First-principles data

1. the first transition state in the aqueous cleavage of the Ga-P bond of Ga(OH)2(H2O)-PH2 (a cluster model of GaP) by HF, 3 further explicit waters, etchant at 1 mol/L, direct path with no adduct; at this point: H transfer: B3LYP-D4/C-PCM Ga-P distance (bond to the leaving group) 2.364 Å, magnitude of the imaginary frequency 807 cm-1